Q: What does PBEsol+U give for HfZrRh2As2 (P-4m2, no. 115)?
A: The θ_D from the mean sound velocity is 325.8 K.

Task: estimate the PBEsol result for AuRhTe2 (R-3m).
Answer: θ_D from the mean sound velocity 164.2 K

Task: estimate the PET-MAD-S 1.6 (machine-learned potential) result for ScCu3AuSn (R3m).
Answer: θ_D from the mean sound velocity 256.2 K

Task: estimate the PBEsol result for Sn4AsBr5 (C2/m, no. 12).
Answer: θ_D from the mean sound velocity 121.5 K

Q: What does r²SCAN give for MgTa2O6 (C2/m)?
A: The θ_D from the mean sound velocity is 391.0 K.

Task: estimate the PBEsol result for NaIn3P2S2 (P-4m2).
Answer: θ_D from the mean sound velocity 227.4 K

Q: What does PBEsol give for VMoAs2 (P-3m1, no. 164)?
A: The θ_D from the mean sound velocity is 508.2 K.

Task: estimate the PBEsol result for LuAgOS (Cmme, no. 67).
Answer: θ_D from the mean sound velocity 260.7 K